neutral Li atom interacting with a neutral Be atom in vacuum, most stable electronic state found; scalar-relativistic r2SCAN; ε_HOMO(R = 1.2 Å) -4.39 eV; ε_HOMO(R = 1.3 Å) -4.01 eV; ε_HOMO(R = 1.4 Å) -3.68 eV; ε_HOMO(R = 1.5 Å) -3.41 eV; ε_HOMO(R = 1.6 Å) -3.20 eV; ε_HOMO(R = 1.8 Å) -2.91 eV
neutral Ni atom interacting with a neutral Xe atom in vacuum, most stable electronic state found; scalar-relativistic r2SCAN; ε_HOMO(R = 0.3 Å) -3.38 eV; ε_HOMO(R = 0.35 Å) -4.58 eV; ε_HOMO(R = 0.4 Å) -5.56 eV; ε_HOMO(R = 0.45 Å) -2.23 eV; ε_HOMO(R = 0.5 Å) -3.15 eV; ε_HOMO(R = 0.6 Å) -2.02 eV
neutral Zn atom interacting with a neutral Hg atom in vacuum, most stable electronic state found; scalar-relativistic r2SCAN; ε_HOMO(R = 1.4 Å) -4.14 eV; ε_HOMO(R = 1.5 Å) -4.26 eV; ε_HOMO(R = 1.6 Å) -4.38 eV; ε_HOMO(R = 1.8 Å) -4.59 eV; ε_HOMO(R = 2 Å) -4.79 eV; ε_HOMO(R = 2.2 Å) -4.98 eV
neutral Sc atom interacting with a neutral Ag atom in vacuum, most stable electronic state found; scalar-relativistic r2SCAN; ε_HOMO(R = 0.6 Å) -3.32 eV; ε_HOMO(R = 0.7 Å) -3.68 eV; ε_HOMO(R = 0.8 Å) -3.76 eV; ε_HOMO(R = 0.9 Å) -3.89 eV; ε_HOMO(R = 1 Å) -3.95 eV; ε_HOMO(R = 1.1 Å) -3.92 eV
neutral S atom interacting with a neutral Y atom in vacuum, most stable electronic state found; scalar-relativistic r2SCAN; ε_HOMO(R = 0.2 Å) -2.74 eV; ε_HOMO(R = 0.25 Å) -2.75 eV; ε_HOMO(R = 0.3 Å) -2.64 eV; ε_HOMO(R = 0.35 Å) -2.57 eV; ε_HOMO(R = 0.4 Å) -2.56 eV; ε_HOMO(R = 0.45 Å) -4.64 eV
neutral B atom interacting with a neutral Rb atom in vacuum, most stable electronic state found; scalar-relativistic r2SCAN; ε_HOMO(R = 1.5 Å) -3.96 eV; ε_HOMO(R = 1.6 Å) -3.76 eV; ε_HOMO(R = 1.8 Å) -3.37 eV; ε_HOMO(R = 2 Å) -3.08 eV; ε_HOMO(R = 2.2 Å) -2.86 eV; ε_HOMO(R = 2.4 Å) -2.67 eV
neutral Si atom interacting with a neutral Te atom in vacuum, most stable electronic state found; scalar-relativistic r2SCAN; ε_HOMO(R = 0.25 Å) -5.13 eV; ε_HOMO(R = 0.3 Å) -6.28 eV; ε_HOMO(R = 0.35 Å) -2.01 eV; ε_HOMO(R = 0.4 Å) -1.26 eV; ε_HOMO(R = 0.45 Å) -2.02 eV; ε_HOMO(R = 0.5 Å) -1.73 eV
neutral Si atom interacting with a neutral Ge atom in vacuum, most stable electronic state found; scalar-relativistic r2SCAN; ε_HOMO(R = 1.8 Å) -5.76 eV; ε_HOMO(R = 2 Å) -5.36 eV